PET-OMat-S (machine-learned potential) predicts that La4C2N5 (C2/m) (remark: without LO-TO splitting) has a highest phonon wavenumber at q = 0 (without LO–TO splitting) of 1101 cm⁻¹.
GGA-PBEsol gives FePb2 (P42/mnm) (remark: without LO-TO splitting) a highest phonon wavenumber at q = 0 (without LO–TO splitting) of 248 cm⁻¹.